Simulation summary

A neutral Y vacancy (6-fold site) in trigonal Y3Zr2N4 (P-3m1, no. 164) (periodic cell with 36 atoms) was studied in LDA, where its density of states N(E) averaged over approximately E_F ± 0.4 eV equals 0.466 states/eV per atom.